With PBEsol, we obtain for N diffusion along the Σ5(210)[001] symmetric tilt GB in bcc W (remark: the same calculation in r2SCAN missed its lab check) a N interstitial migration barrier along [001] of 0.95 eV and a N interstitial migration barrier along [1-20] of 1.92 eV.